{"formula": "adsorbate-free Ir(111)", "case": "surface Ir atom (bonded to 9 Ir, and to N of the adsorbate; 0.1 Å above the adsorbate-free surface's top heavy atom; one of 2 alike) beside intact adsorbed N2H4, adsorbed at an areal density of 0.98/nm²", "xc": "r²SCAN on r²SCAN+rVV10 geometries", "ground-state partial charge on Ir from Bader analysis [e]": 0.09, "Bader charge of Ir with the core hole (hole charge included) [e]": -0.07}